Formula & Space group & Method & Result \\
\hline
Sr$_2$Pd$_6$AlAs & R$\bar{3}$m & DFT (r2SCAN) & number of 4p electrons per arsenic atom in filled states 3.9; centroid of the occupied As 4p PDOS (E$_F$ = 0) -3.68 eV \\
SmZnPO & R$\bar{3}$m & DFT (r2SCAN) & number of 2p electrons per oxygen atom in filled states 4.9; O 2p-band center vs. VBM (occupied states) -4.25 eV \\
Sr6Ca2Mn5Fe3O24 & P2 & r2SCAN+U & number of 3d electrons per manganese atom in filled states 4.8; centroid of the occupied Mn 3d PDOS (E$_F$ = 0) -4.25 eV; number of 3d electrons per iron atom in filled states 5.6; centroid of the occupied Fe 3d PDOS (E$_F$ = 0) -5.89 eV; number of 2p electrons per oxygen atom in filled states 5.1; centroid of the occupied O 2p PDOS (E$_F$ = 0) -2.54 eV \\
Ti2IrCu & P4/mmm & DFT (r2SCAN) & number of 3d electrons per titanium atom in filled states 2.9; centroid of the occupied Ti 3d PDOS (E$_F$ = 0) -2.33 eV; number of 5d electrons per iridium atom in filled states 7.9; centroid of the occupied Ir 5d PDOS (E$_F$ = 0) -3.83 eV; number of 3d electrons per copper atom in filled states 9.7; centroid of the occupied Cu 3d PDOS (E$_F$ = 0) -3.34 eV \\
TiV & P4/nmm & DFT (r2SCAN) & number of 3d electrons per titanium atom in filled states 3.0; centroid of the occupied Ti 3d PDOS (E$_F$ = 0) -1.26 eV; number of 3d electrons per vanadium atom in filled states 3.9; centroid of the occupied V 3d PDOS (E$_F$ = 0) -1.61 eV \\
Cs2Sb2OF10 & P2/c & DFT (r2SCAN) & number of 5p electrons per cesium atom in filled states 6.0; Cs 5p-band center vs. VBM (occupied states) -4.29 eV; number of 5s electrons per antimony atom in filled states 0.6; Sb 5s-band center vs. VBM (occupied states) -7.41 eV; number of 5p electrons per antimony atom in filled states 0.9; Sb 5p-band center vs. VBM (occupied states) -4.15 eV \\
Pt$_6$CuSb & P4/mmm & DFT (r2SCAN) & number of 5p electrons per antimony atom in filled states 3.0; centroid of the occupied Sb 5p PDOS (E$_F$ = 0) -5.73 eV \\
platinum dioxide (PtO$_2$) & R$\bar{3}$m & r2SCAN+rVV10 & number of 5d electrons per platinum atom in filled states 7.6; Pt 5d-band center vs. VBM (occupied states) -3.85 eV; number of 2p electrons per oxygen atom in filled states 4.8; O 2p-band center vs. VBM (occupied states) -4.41 eV \\
Ca$_2$CeHfP$_4$ & P2/m & DFT (r2SCAN) & number of 5d electrons per cerium atom in filled states 2.4; number of 4f electrons per cerium atom in filled states 1.0; Ce 4f-band center vs. VBM (occupied states) -0.81 eV; number of 5d electrons per hafnium atom in filled states 2.7; number of 3p electrons per phosphorus atom in filled states 4.2; P 3p-band center vs. VBM (occupied states) -1.88 eV \\
OsTc2O8 & P-3m1 & r2SCAN+rVV10 & number of 5d electrons per osmium atom in filled states 5.7; Os 5d-band center vs. VBM (occupied states) -3.67 eV; number of 4d electrons per technetium atom in filled states 4.4; Tc 4d-band center vs. VBM (occupied states) -6.71 eV; number of 2p electrons per oxygen atom in filled states 4.7; O 2p-band center vs. VBM (occupied states) -5.48 eV \\
MgIn$_3$Bi & P$\bar{1}$ & r2SCAN+rVV10 & number of 6p electrons per bismuth atom in filled states 3.3; centroid of the occupied Bi 6p PDOS (E$_F$ = 0) -2.83 eV \\
EuReH9 & Cmcm & DFT (r2SCAN) & number of 1s electrons per hydrogen atom in filled states 1.1; H 1s-band center vs. VBM (occupied states) -5.42 eV \\
LaYAc$_2$O$_6$ & P2$_1$/c & DFT (r2SCAN) & number of 6d electrons per actinium atom in filled states 1.1; Ac 6d-band center vs. VBM (occupied states) -1.68 eV; number of 5f electrons per actinium atom in filled states 0.4; Ac 5f-band center vs. VBM (occupied states) -1.16 eV; number of 2p electrons per oxygen atom in filled states 4.8; O 2p-band center vs. VBM (occupied states) -1.21 eV \\
Sr$_3$Au$_2$In$_9$ & Immm & DFT (r2SCAN) & number of 5d electrons per gold atom in filled states 9.7; centroid of the occupied Au 5d PDOS (E$_F$ = 0) -4.75 eV; number of 5s electrons per indium atom in filled states 1.2; centroid of the occupied In 5s PDOS (E$_F$ = 0) -5.74 eV; number of 5p electrons per indium atom in filled states 2.3; centroid of the occupied In 5p PDOS (E$_F$ = 0) -2.86 eV \\
TlNpSbO6 & Imma & r2SCAN+U & number of 6s electrons per thallium atom in filled states 1.9; Tl 6s-band center vs. VBM (occupied states) -2.92 eV; number of 6p electrons per thallium atom in filled states 0.4; Tl 6p-band center vs. VBM (occupied states) -2.39 eV; number of 6d electrons per neptunium atom in filled states 1.7; Np 6d-band center vs. VBM (occupied states) -3.34 eV \\
Ca$_2$Ir$_4$Ga$_3$Al & P$\bar{4}$m2 & DFT (r2SCAN) & number of 3p electrons per aluminum atom in filled states 2.0; centroid of the occupied Al 3p PDOS (E$_F$ = 0) -3.83 eV \\
LaNiIr$_2$ & R$\bar{3}$m & DFT (r2SCAN) & number of 5d electrons per iridium atom in filled states 7.9; centroid of the occupied Ir 5d PDOS (E$_F$ = 0) -2.90 eV \\
Ra3In2MoO9 & P-3m1 & DFT (r2SCAN) & number of 5s electrons per indium atom in filled states 0.5; In 5s-band center vs. VBM (occupied states) -5.38 eV; number of 5p electrons per indium atom in filled states 0.8; In 5p-band center vs. VBM (occupied states) -3.63 eV; number of 4d electrons per molybdenum atom in filled states 3.4; Mo 4d-band center vs. VBM (occupied states) -4.55 eV \\
Cu2Au4Al3 & C2/c & DFT (r2SCAN) & number of 3d electrons per copper atom in filled states 9.8; centroid of the occupied Cu 3d PDOS (E$_F$ = 0) -3.38 eV; number of 5d electrons per gold atom in filled states 9.6; centroid of the occupied Au 5d PDOS (E$_F$ = 0) -5.51 eV; number of 3p electrons per aluminum atom in filled states 2.5; centroid of the occupied Al 3p PDOS (E$_F$ = 0) -4.53 eV \\
Ta$_2$SeS$_2$ & P2$_1$/m & DFT (r2SCAN) & number of 5d electrons per tantalum atom in filled states 4.0; centroid of the occupied Ta 5d PDOS (E$_F$ = 0) -3.39 eV; number of 4p electrons per selenium atom in filled states 4.5; centroid of the occupied Se 4p PDOS (E$_F$ = 0) -4.45 eV; number of 3p electrons per sulfur atom in filled states 4.4; centroid of the occupied S 3p PDOS (E$_F$ = 0) -4.57 eV \\
CsBa$_2$UO$_5$ & Immm & r2SCAN+U & number of 5p electrons per cesium atom in filled states 5.9; Cs 5p-band center vs. VBM (occupied states) -8.81 eV; number of 5p electrons per barium atom in filled states 5.9; Ba 5p-band center vs. VBM (occupied states) -12.07 eV; number of 6d electrons per uranium atom in filled states 1.6; U 6d-band center vs. VBM (occupied states) -3.63 eV \\
Zr$_2$GaTe & Cmcm & r2SCAN+rVV10 & number of 5s electrons per tellurium atom in filled states 1.7; centroid of the occupied Te 5s PDOS (E$_F$ = 0) -12.24 eV; number of 5p electrons per tellurium atom in filled states 4.4; centroid of the occupied Te 5p PDOS (E$_F$ = 0) -3.93 eV \\
La2ZrTe5 & Pnma & r2SCAN+rVV10 & number of 5d electrons per lanthanum atom in filled states 1.9; number of 4f electrons per lanthanum atom in filled states 0.2; La 4f-band center vs. VBM (occupied states) -1.81 eV; number of 4d electrons per zirconium atom in filled states 2.8; Zr 4d-band center vs. VBM (occupied states) -2.66 eV; number of 5s electrons per tellurium atom in filled states 1.7 \\
VMo5 & Cmmm & DFT (r2SCAN) & number of 3d electrons per vanadium atom in filled states 3.8; centroid of the occupied V 3d PDOS (E$_F$ = 0) -1.93 eV; number of 4d electrons per molybdenum atom in filled states 5.2; centroid of the occupied Mo 4d PDOS (E$_F$ = 0) -2.78 eV \\